At the hybrid DFT (HSE06) level, InScO3 (space group P3m1, trigonal) (-1.2% isotropic strain within the (11-20) plane) shows a calculated smallest direct gap of 3.702 eV.